DFT results

* InGaAsSb (P1): hybrid DFT (HSE06) calculated energy gap between occupied and unoccupied states 0.072 eV
* Ge8SSe6Te (P1), substitutional Bi on the Ge site (site 4 of 8), site fraction 1/24: DFT-LDA calculated energy gap between occupied and unoccupied states 0.000 eV